Calculated properties

We ran DFT (PBEsol) on Fe8Si [I4/mmm, No. 139] (remark: doubtful) and found that its net magnetic moment μ is 0.2 μB/atom.

We ran r2SCAN meta-GGA on the (311) surface of Po [Pm-3m] (5.0 Å film) and found that its specific surface energy is 0.3 J/m².

When Ti incorporated on the Ba sublattice in SrSi2-type BaSi2 (1 in 8) is calculated with r2SCAN0 (remark: doubtful), the theoretical maximum gap around the Fermi energy is 1.307 eV and the theoretical gap between the highest occupied and lowest unoccupied levels is 1.307 eV. Experimentally, undoped BaSi2 (orthorhombic, BaSi2 type, Pnma) has a band gap of 1.3 eV (300 K, indirect; one of two listed values).

When the (11-20) face of MgCd2S2Te [P3m1, No. 156] (6.4 Å film) is calculated with HSE06 hybrid DFT, the EA is 3.4 eV.